rhombohedral Y2O3 (yttrium sesquioxide) (space group No. 167); hybrid DFT (HSE06); theoretical bandgap energy 6.0 eV; vs experiment: Y2O3 (Ia-3): band gap = 5.8 eV
rhombohedral TlHg3Cd3GeAs3Se12 (space group No. 146); hybrid DFT (HSE06); theoretical bandgap energy 2.5 eV